Sc₂MnAgC [P4/mmm], neutral vacancy on the silver sublattice, 30-atom host supercell by WC (remark: not the ground state) => density of states N(E) averaged over approximately EF ± 0.4 eV 0.836 states/eV per atom, spin polarisation near the Fermi level -27.39 %, M_tot per cell 13.39 Bohr magnetons, largest single-site spin moment (m_max) 2.703 Bohr magnetons
Ca₄CdHg₃Ge₄ [I4̄2m] by LAK => density of states N(E) averaged over approximately EF ± 0.4 eV 0.242 states/eV per atom
BaCuSi [P2₁3], neutral vacancy on the silicon sublattice, 24-atom host supercell by r²SCAN+SOC => density of states N(E) averaged over approximately EF ± 0.4 eV 0.488 states/eV per atom
Zr₂Pt₂GaAl [P6̄m2] by hybrid DFT (HSE06) => density of states N(E) averaged over approximately EF ± 0.4 eV 0.556 states/eV per atom
Li₂Tl [Cmcm], indium-on-thallium substitution, 1/12 substitution by DFT (r2SCAN) => density of states N(E) averaged over approximately EF ± 0.4 eV 0.277 states/eV per atom
Sr₈Sb₅Te [I4̄], neutral vacancy on the antimony sublattice (site 2 of 2), 28-atom host supercell by DFT (r2SCAN) => density of states N(E) averaged over approximately EF ± 0.4 eV 0.102 states/eV per atom
In₂GeGa₂Te₅ [Cm], aluminum-on-gallium substitution (site 2 of 2), 1/6 substitution by DFT (LDA) => density of states N(E) averaged over approximately EF ± 0.4 eV 0.369 states/eV per atom
Y₈SiBi₃Te₄ [R3̄m], neutral vacancy on the tellurium sublattice (site 1 of 2), 32-atom host supercell by hybrid DFT (HSE06) => density of states N(E) averaged over approximately EF ± 0.4 eV 0.379 states/eV per atom
Mg₂Sc₂Ag₃ [R3̄m], hafnium-on-scandium substitution, 1/8 substitution by hybrid DFT (HSE06) => density of states N(E) averaged over approximately EF ± 0.4 eV 0.469 states/eV per atom
rhombohedral Bi [R3̄m], substitutional nickel atom, 1/32 substitution by r²SCAN+SOC => density of states N(E) averaged over approximately EF ± 0.4 eV 0.370 states/eV per atom
Mg₅Pt₃ [P1̄], neutral vacancy on the magnesium sublattice (site 2 of 3), 32-atom host supercell by HISS => density of states N(E) averaged over approximately EF ± 0.4 eV 0.278 states/eV per atom
Hf2Zr2S5Te3 [P1], neutral Te vacancy (site 3 of 3), 24-atom cell by DFT (LDA) => density of states N(E) averaged over approximately EF ± 0.4 eV 0.345 states/eV per atom